Computed values

Calculations on a Te atom occupying an O lattice site in bixbyite In2O3 (space group #206) (net spin 0 μB at charge +6 and 1 μB at charge +5, in a metastable form at charge +6) with r2SCAN (remark: it has rearranged away from the named sites; a lower state was found; one charge is never the lowest (negative U); an unsure charge correction; one vibration describes it poorly; the host also self-traps holes; from an extrapolated curve; such barriers missed their lab check, and real ones can be far lower) yield a Marcus barrier for hole capture in charge state +5 of 0.15 eV. With transition-state theory with Eckart tunneling on ωB97M-V//ωB97X-D3(BJ), we obtain for the gas-phase insertion Si(CH3)3(N(CH3)2) + GeH2 → CH3GeH2Si(CH3)2N(CH3)CH3 (remark: this method missed its lab check on rates; may be far slower at low pressure) a log10 of the high-pressure-limit rate constant (cm³ molecule⁻¹ s⁻¹) at 100 °C of -23.8, a log10 of the high-pressure-limit rate constant (cm³ molecule⁻¹ s⁻¹) at 200 °C of -22.0, a log10 of the high-pressure-limit rate constant (cm³ molecule⁻¹ s⁻¹) at 300 °C of -20.8 and a log10 of the high-pressure-limit rate constant (cm³ molecule⁻¹ s⁻¹) at 400 °C of -19.9. Calculations on a recoil event initiated on the oxygen sublattice of HfO2 (monoclinic baddeleyite structure, axes a < b < c, β = 99°, bonded to 3 Hf, 192-atom cell at 0 K, kicked about 3° off [001], 69° from pointing at a bonded neighbour, on a line that passes 1.0 Å from the O atom 2.6 Å ahead, one trajectory after a recoil of 24.8 eV) with HSE06 on r²SCAN geometries (remark: not checked against measurements; may be off, as a trajectory didn't conserve energy well) yield a maximum potential energy along the trajectory relative to the perfect crystal of 19.74 eV. Calculations on the dissociation of adsorbed CHCCH into adsorbed CHC and CH on the Ni/Si-terminated NiSi(111) surface bearing 13.0 O atoms per nm² (1.16 nm² cell) with optB88-vdW//rev-vdW-DF2 (remark: the same calculation in rev-vdW-DF2 missed its lab check on clean surfaces' barriers; the surface itself rearranges; the layer rearranges into a lower form than its reference; the layer has a lower arrangement that the search missed; the barrier may be too high, as the path starts above the reactants' lowest state; counts from the reactant's rearranged layer; the top may be too high, as its layer is in a higher form than the reactant's; may include a further rebuilding of the surface) yield an activation barrier relative to the adsorbed reactant of 2.45 eV. With r²SCAN+rVV10, we obtain for a shorted capacitor of wurtzite Al0.67Sc0.33N (0001) between Ti-ended TiN(111) electrodes (8 cation planes thick, ordered alloy with zigzag chains of the rarer cation, rock-salt TiN strained to fit the film, single domain, with Ga in place of all the outermost cations at its top interface, polarized away from the top interface) (remark: not checked against measurements; the electrode is strained by up to 5.6%; an interface reacted; carriers spilled into the film in r2SCAN+rVV10, so barriers and fields reflect a pinned band edge, not the interface) a bulk-normalized out-of-plane polarization at the film's midplane of 113 %. Calculations on O on N's site next to a vacancy of N in β-Si3N4 (space group P63/m) (on the N site with 3 Si neighbours at a mean 1.73 Å and the N site with 3 Si neighbours at a mean 1.74 Å, net spin 1 μB at charge -1 and 0 μB at charge -2) with HSE06 + one-dimensional multiphonon theory (remark: from an extrapolated curve; depends on where the coupling is taken; such values missed their lab check badly, and real capture can be far faster) yield a direct MPE electron capture cross section at 300 K (initial charge -1) of 1.9e-19 cm², a direct MPE electron capture cross section at 150 K (initial charge -1) of 1.7e-20 cm², a direct MPE electron capture cross section at 450 K (initial charge -1) of 7.1e-19 cm², an electron capture coefficient C_n at 300 K by direct multiphonon capture, initial charge state -1 of 2.6e-12 cm³/s and an apparent activation energy for thermally activated electron capture, from σ_n(T) near 300 K, capture at charge -1 of 0.09 eV. With r²SCAN + transition-state theory with a kT/h prefactor, we obtain for an O vacancy near the interface of HfO2 on Ga-terminated GaAs(001) (0.1 Å into the GaAs from interface 1, the upper cation-terminated (001) face of GaAs against HfO2, total charge 0, reaction: the O vacancy + H2 → 2 H on its cations) (remark: one path at one site in one model; not checked against measurements) a log10 of the ZPE-corrected forward rate constant in s⁻¹ at 125 °C of -5.0 and a log10 of the ZPE-corrected forward rate constant in s⁻¹ at 400 °C of 2.6. Calculations on Au on Si's site next to Sn on Si's site in diamond cubic Si (space group Fd-3m) (charge 0, spin 1/2, about Cs symmetry, nucleus: Si with 4 Si at 2.36 Å, 3.82 Å from the atom with the most spin, mean of 2 alike) with r²SCAN on HSE06 geometries (remark: the isotropic part lacks core polarization) yield an A_iso(²⁹Si) of -24.5 MHz and an axial component b of the ²⁹Si hyperfine tensor (A∥ = a + 2b) of -4.25 MHz. With harmonic transition-state theory on rev-vdW-DF2, we obtain for CH3Cl(a) → CH3(a) + Cl(a) on the Rh(100) facet (remark: this method missed its lab check on barriers) a log10 k_f(200 °C) in s⁻¹ of 7.0, a log10 k_f(300 °C) in s⁻¹ of 8.1, a log10 k_f(400 °C) in s⁻¹ of 8.9, a log10(k_rev/s⁻¹) at 300 °C, per site at unit coverages of -4.9 and a log10 of the reaction probability per gas-surface collision at 300 °C of -1.6. Calculations on vacancy-mediated migration of Fe in TiSi2 (space group #63) (on Ti's site, paired with a vacancy of Ti, axes a < c < b) with RPBE on r²SCAN geometries (remark: not checked against measurements) yield an impurity–vacancy binding energy (positive if attractive) of 0.07 eV. With r²SCAN ΔSCF, we obtain for Cl on Te's site next to In on Cd's site in zinc-blende CdTe (space group F-43m) (charge 0, atom: Cl with 3 Cd at 2.75 to 2.76 Å and 1 In at 3.31 Å, part of the defect) (remark: such values missed their lab check, which had only other elements) a Cl 2p XPS chemical shift vs. Cl on the Te site (q = +1) of -0.56 eV, a Cl 2p initial-state CLS vs. Cl_Te (q = +1) of -0.55 eV and a final-state relaxation contribution to the Cl 2p BE shift (reference: Cl on the Te sublattice at charge +1) of -0.01 eV. With transition-state theory on PBEsol with r²SCAN+rVV10's prefactor, we obtain for a lone Fe ad-atom on W(110) (remark: the same calculation in r2SCAN+rVV10 missed its lab check on barriers) a rate constant k_hop(25 °C) per path, easiest direction of 180 s⁻¹, a rate constant k_hop(100 °C) per path, easiest direction of 18000 s⁻¹, a rate constant k_hop(250 °C) per path, easiest direction of 3.4e+06 s⁻¹ and a rate constant k_hop(400 °C) per path, easiest direction of 6.2e+07 s⁻¹.